C16 Zr2Ni (space group I4/mcm) / WC+SOC / density of states within about 0.2 eV of the Fermi level: 1.102 states/eV per atom
Ag3Cu3Sn2 (space group Pm, monoclinic), +2% uniaxial strain parallel to [001] / LAK / density of states within about 0.2 eV of the Fermi level: 0.248 states/eV per atom
Ti5Al2C3 MAX phase, +1.5% (0001) biaxial strain / r²SCAN / density of states within about 0.2 eV of the Fermi level: 0.292 states/eV per atom / energy relative to the unstrained cell: 6.925 meV/atom / mean in-plane stress, positive in tension: 5.643 GPa
Re3Co3Pt2 (space group P-6m2, hexagonal), under +0.75% shear between [11-20] and [0001] / PBEsol / density of states within about 0.2 eV of the Fermi level: 0.972 states/eV per atom / spin polarisation near the Fermi level: -22.75 % / largest spin moment on one atom: 0.845 μB / energy relative to the unstrained cell: 0.299 meV/atom / shear stress: 0.958 GPa
orthorhombic WP2 / PBE / density of states within about 0.2 eV of the Fermi level: 0.181 states/eV per atom
NbReS3Te (space group P3m1, trigonal) / r²SCAN / density of states within about 0.2 eV of the Fermi level: 0.880 states/eV per atom
Hf2Ti2N3 (space group R3m, rhombohedral) / LDA / density of states within about 0.2 eV of the Fermi level: 0.651 states/eV per atom / largest spin moment on one atom: 0.000 μB
Ti2CuAl (space group P4/mmm, tetragonal), (001) plane strained biaxially by +1%, remaining dimensions unchanged / r²SCAN / density of states within about 0.2 eV of the Fermi level: 0.949 states/eV per atom
NbRe3 (space group Cmmm) / WC / density of states within about 0.2 eV of the Fermi level: 0.975 states/eV per atom / mean Fermi velocity: 5.192 10⁵ m/s
TaGe2 (space group P6_222, hexagonal), uniaxial ε_[0001] = +1%, ε_⊥ = 0 / r²SCAN / density of states within about 0.2 eV of the Fermi level: 0.350 states/eV per atom / energy relative to the unstrained cell: 2.003 meV/atom / uniaxial stress, positive in tension: 4.163 GPa
Li2Ag3In3 (space group Cm, monoclinic), +3% (001) biaxial strain / LDA (remark: doubtful: the k-mesh, or the interpolation on it, may be too coarse) / density of states within about 0.2 eV of the Fermi level: 0.324 states/eV per atom
InBNP (space group P3m1) / r2SCAN+rVV10 / density of states within about 0.2 eV of the Fermi level: 0.182 states/eV per atom / mean Fermi velocity: 10.68 10⁵ m/s